DFT results

With r²SCAN, we obtain for a Ga atom (neighbours O at 1.87, 1.89 and 1.89 Å; H at 1.53 Å; nearest metal In at 3.00 Å; 1.53 Å from the defect) at interstitial H (charge -1; as H on metal; nearest metals Ga at 1.5 Å, In at 2.3 Å, In at 2.5 Å, In at 3.3 Å and Ga at 3.4 Å) in indium gallium oxide (amorphous, 3 In per 1 Ga) (remark: such values missed their lab check; a learned potential made the glass; usually not the lowest form at this charge; includes a lasting rearrangement of the glass) a ⁷¹Ga quadrupolar coupling constant C_Q of -19.4 MHz and an asymmetry ηQ of the quadrupole coupling tensor of 0.73.
With r2SCAN with half a core hole, we obtain for the O atom (of those within 4 Å) whose 1s level changes most at an O vacancy (charge +2) in amorphous indium gallium zinc oxide with an atomic ratio of In:Ga:Zn = 1:3:6 (remark: such values missed their lab check; a learned potential made the glass; some sites aren't minima in HSE06; some sites include a lasting rearrangement of the glass) an O K-edge XANES onset energy shift with respect to the same atom in the defect-free host, averaged over the 3 sites where the absorber is bonded to 2 Ga and 1 Zn of -0.16 eV, a shift of the onset of the O K-edge absorption (relative to the same atom without the defect, mean over the 3 sites where it's bonded to 1 In, 1 Ga and 1 Zn) of -0.13 eV, a shift of the onset of the O K-edge absorption (relative to the same atom without the defect, mean over the 4 sites where it's bonded to 1 In, 1 Ga and 2 Zn) of -0.08 eV, a site-averaged oxygen K-edge X-ray absorption centroid shift (17 sites, each referenced to the same atom without the defect) of -0.03 eV, a defect-induced shift of the O K-edge XAS centroid for the same atom (lowest of 17 sites) of -0.49 eV and a defect-induced shift of the O K-edge XAS centroid for the same atom (highest of 17 sites) of 0.38 eV.
With harmonic transition-state theory on optB88-vdW//rev-vdW-DF2, we obtain for SiClI3(ads) → SiI3(ads) + Cl(ads) on Si-terminated tetragonal WSi2(112) (remark: the same calculation in rev-vdW-DF2 missed its lab check on barriers) a log10(k_rev/s⁻¹) at 300 °C, per site at unit coverages of -0.9 and a log10 of the probability of reaction per surface impingement from the gas at 300 °C of 0.0.
Calculations on a Zn atom (bonded to 4 O at 1.97 to 2.00 Å) in gallium zinc oxide (amorphous, 1 Ga per 5 Zn) (pristine structure from quench run 1) with r²SCAN (remark: such values missed their lab check; a learned potential made the glass) yield a ⁶⁷Zn quadrupole coupling C_Q (eQV_zz/h) of 11.1 MHz and an asymmetry ηQ of the quadrupole coupling tensor of 0.31.
Calculations on the reaction H2* → 2 H* on Mo(110) precovered with 2.7 N(CH3)2 per nm² (1.12 nm² cell) with harmonic transition-state theory on r2SCAN+rVV10//rev-vdW-DF2 (remark: the same calculation in rev-vdW-DF2 missed its lab check on clean surfaces' barriers) yield a log10(k_rev/s⁻¹) at 300 °C, per site at unit coverages of 3.0 and a log10 of the reactive uptake coefficient at 300 °C, excluding site blocking by the layer of 0.0.
With HSE06 on r2SCAN geometries, we obtain for an O atom (bonded to 2 In and 1 Ga; 2.77 Å from the defect) at interstitial H (charge -1; as a hydroxyl; nearest metals Zn at 2.4 Å, In at 2.6 Å, In at 2.6 Å, In at 2.9 Å and Zn at 3.2 Å) in InGaZnO4 (amorphous, low density, 4.75 g/cm³) (remark: such values missed their lab check; a learned potential made the glass; it may ionize in a larger cell; metals trap two of the electrons, and in HSE06 such forms are almost never as stable as charge +1) a NQCC C_Q for ¹⁷O of 5.66 MHz.
Calculations on the junction of face-centered cubic iridium (111) with NiSi(010) in the MnP structure (bottom layer named first, 13:3 surface-cell coincidence, residual strain ≤ 2.6%, close-packed rows at 3° to those of the preceding crystal) with r²SCAN (remark: an idealized interface) yield a d_int between the lower Ir and the upper NiSi of 2.04 angstrom, a shortest interfacial Ir–Si bond length, lower Ir to upper NiSi of 2.29 angstrom and a shortest interfacial Ir–Ni bond length, lower Ir to upper NiSi of 2.48 angstrom.
With TASK, we obtain for V_O near the a-ZrO2/a-Al2O3 interface (0.1 Å deep in the a-Al2O3 layer measured from interface 1, bonded to 1 Al and 2 Zr) (remark: one site in one model; one charge is only metastable; the glass itself may hold the carrier; the defect moves or rebonds away from this site; a nearby site is lower; a lower state of another sort isn't counted; the same calculation in HSE06 missed its lab check) a Fermi level above the amorphous ZrO2 VBM at which charge states +1 and 0 have equal formation energy of 5.38 eV.
With harmonic transition-state theory on r2SCAN+rVV10//rev-vdW-DF2, we obtain for the elementary step HCO* + * → CO* + H* on Pt(111) (remark: the same calculation in rev-vdW-DF2 missed its lab check on barriers) a log10 of the rate constant of the forward reaction in s⁻¹ at 200 °C of 10.6, a log10 of the rate constant of the forward reaction in s⁻¹ at 300 °C of 10.9, a log10 of the rate constant of the forward reaction in s⁻¹ at 400 °C of 11.1 and a log10(k_rev/s⁻¹) at 300 °C, per site at unit coverages of 0.2.
Calculations on tetrakis(dimethylamido)hafnium adsorbed on a full inhibitor layer of isopropanol (bound by iPrOH → C3H7O* + ½ H2; 3.8 per nm²), less one molecule per cell, on Ru(0001) (clean surface) (1.57 nm² periodic slab model) with r2SCAN+rVV10 (remark: not checked against measurements; it binds more strongly between the inhibitors; the inhibitors move aside, over an unknown barrier) yield an adsorption energy of the intact molecule, negative when bound of -1.18 eV.
Calculations on Cl on C's site next to a vacancy of Si in 4H-SiC (P63mc) (4H polytype, charge 0, spin 1/2, on the hexagonal site of C and the quasi-cubic site of Si, about C1 symmetry, nucleus: Si with 4 C at 1.84 to 1.90 Å, 1.84 Å from the atom with the most spin, the lower in isotropic coupling's size of 2 such) with r2SCAN on HSE06 geometries yield a Voronoi spin population of the atom of 0.010 electrons.
With harmonic transition-state theory on RPBE//rev-vdW-DF2, we obtain for Si2H6* + Cl* → SiH3SiH2* + HCl* on Si-terminated NbSi2(10-12) a base-10 logarithm of the per-site forward rate constant in s⁻¹ at 200 °C and unit coverages of -0.5, a base-10 logarithm of the per-site forward rate constant in s⁻¹ at 300 °C and unit coverages of 2.0, a base-10 logarithm of the per-site forward rate constant in s⁻¹ at 400 °C and unit coverages of 3.7 and a log10(k_rev/s⁻¹) at 300 °C, per site at unit coverages of 6.1.
With transition-state theory on ωB97M-V//r2SCAN+rVV10 with a CCSD(T) cluster correction, we obtain for the reaction Si2H6(g) + H* → SiH3* + SiH4(g) (exchange with a surface group; the molecule's Si atom gives one of its own H atoms to the leaving group, and takes the surface's) at a surface Ge atom next to Si on H-covered Si(001)-2×1 (2.36 nm² cell) (remark: not checked against measurements; a higher saddle may lie on the way) a log10 of the rate in s⁻¹ per unoccupied site for gas-phase reactant at 1 Torr crossing the barrier at 400 °C of -9.4, a log10 of the rate in s⁻¹ per unoccupied site for gas-phase reactant at 1 Torr crossing the barrier at 600 °C of -6.5, a log10 of the rate in s⁻¹ per unoccupied site for gas-phase reactant at 1 Torr crossing the barrier at 800 °C of -4.6, a log10 of the rate in s⁻¹ per unoccupied site for gas-phase reactant at 1 Torr crossing the barrier at 1000 °C of -3.3, a log10(k/s⁻¹) from the adsorbed state at 400 °C of -2.2 and a log10(k/s⁻¹) from the adsorbed state at 600 °C of 1.4.
With optB88-vdW//rev-vdW-DF2, we obtain for a (311) slab of PtAl2 (platinum dialuminide) (Fm-3m) (outer planes as cut: Al/Al/Pt/Al at depths of 0.0/0.9/1.3/1.8 Å) (remark: not checked against measurements) a work function φ of 4.2 eV.
With RPBE//rev-vdW-DF2, we obtain for the reaction SiIOC(CH3)(CHC(CH3)(O))* → SiOC(CH3)(CHC(CH3)(O))* + I* on Si-terminated PtSi(011) (axes b < a < c) an activation energy from the adsorbed reactant of 0.42 eV.
Calculations on the reaction [CHO2]* + Ru(EtCp)2 → EtCp* + [CHO2]Ru(EtCp) (Ru(EtCp)2 = bis(ethylcyclopentadienyl)ruthenium) at a full inhibitor layer of HCOOH (bound by HCOOH + OH* → CHO2* + H2O; 1.4 per nm²), less one molecule per cell, on methylated amorphous SiO2 with 2.8 Si-CH3/nm² and 1.4 OH/nm² (model of SiOCH) (1.45 nm² surface unit cell, gas-phase pressure of 10 Pa) with transition-state theory on optB88-vdW//r2SCAN+rVV10 (remark: not checked against measurements; from a constrained structure, not a true saddle; one patch of a glass that a learned potential made; the slab may have a lower form; with estimated vibrations) yield a log10 of the net rate per site in s⁻¹ at 150 °C, ignoring competing reactions of -30.2, a log10 of the net rate per site in s⁻¹ at 250 °C, ignoring competing reactions of -24.6 and a log10 of the net rate per site in s⁻¹ at 350 °C, ignoring competing reactions of -20.8.
With rev-vdW-DF2, we obtain for Al(CH3CH(CH2)CH3)(acac) adsorbed on Al/Rh-terminated RhAl(110) (acac: acetylacetonate) (remark: this method missed its lab check) a formation energy ΔEf with respect to solid aluminum and gaseous CH4, H2O and H2 of 3.95 eV.
Calculations on the vapor-phase oxidative addition (OA) step PtCl2(CO) + HI → PtHCl2I(CO) with PBE0-D3(BJ)//ωB97X-D3(BJ) (remark: the same calculation in ωB97M-V missed its lab check on activation energies; the saddle lies below the product) yield a ΔH‡ (298 K, singlet path, vs. separated reactants) of -42.1 kJ/mol.
With ωB97X-D3(BJ), we obtain for gaseous ZnCl2(OMe2) (name: dichloro(dimethyl ether)zinc) an energy of zero-point vibrations of 2.310 eV.
With binary-encounter-Bethe (BEB) theory on Hartree-Fock orbitals with an ωB97M-V threshold, we obtain for gaseous SiCl3(OSiMe3) (name: trichloro(trimethylsiloxy)silane) (remark: not checked against measurements) a total ionization cross section at an incident electron energy of 100 eV of 23.1 Å², a total ionization cross section at an incident electron energy of 200 eV of 18.2 Å², a total ionization cross section at an incident electron energy of 500 eV of 10.6 Å² and a total ionization cross section at an incident electron energy of 1000 eV of 6.38 Å².
Calculations on an O atom (neighbours Zn at 1.82 Å (which has 3 O), Zn at 1.96 Å (4 O), Zn at 1.99 Å (5 O); 2.85 Å from the defect) with the most spin in its sphere at an O vacancy (charge +1; the missing O was bonded to 1 In and 4 Zn; nearest metals Zn at 2.0 Å, Zn at 2.0 Å, Zn at 2.0 Å, In at 2.5 Å and Zn at 2.7 Å) in indium zinc oxide (amorphous, 1 In per 5 Zn) with HSE06 on r2SCAN geometries (remark: not checked against measurements; a learned potential made the glass; it may ionize in a larger cell; this form is never the stable one in HSE06) yield an A_iso(¹⁷O) of -45.7 MHz, an oxygen-17 principal hyperfine parameter A of smallest magnitude of -28.3 MHz, a ¹⁷O hyperfine coupling Ayy (intermediate-magnitude principal value) of -28.7 MHz and a principal value of A(¹⁷O) with the largest magnitude of -80.0 MHz.
With LAK on r2SCAN geometries, we obtain for heavily titanium-doped SnO2 (P42/mnm) with 2.08% tin-site substitution (5.7×10²⁰ cm⁻³) (neutral dopants on a regular lattice, r2SCAN cell of the dopant-free crystal, SOC off) (remark: not checked against measurements) a host-band free-carrier count per dopant of 0.00.
Calculations on the etch step (*Si)2(*SiI)SiI + I(g) → (*Si)2SiI2 + *SiI• (I• breaking the Si-Si dimer bond) on I-terminated Si(100)-(2×1), one I per dimer atom (in-plane supercell area: 1.18 nm2) with r2SCAN+rVV10 (remark: this method missed its lab check on barriers; a higher saddle may lie on the way; a ligand bridges two atoms, which the equation doesn't show; includes the strain of a crowded layer; its electronic state is in doubt; semilocal DFT tends to lower or remove radicals' barriers; the saddle may be that of another motion) yield a reverse activation energy of 0.08 eV.
With ωB97X-D3(BJ), we obtain for gaseous WCl5(AsH3) (name: (arsine)pentachlorotungsten) a shortest distance from the central tungsten atom to a ligand chlorine atom of 2.263 angstrom, a longest center-to-ligand W–Cl distance of 2.318 angstrom, an internuclear separation R(W–As) of 2.629 angstrom, a smallest ∠(As–W–Cl) of 76 deg, a largest As–W–Cl bond angle of 175 deg and a Cl-W-Cl bond angle (min.) of 89 deg.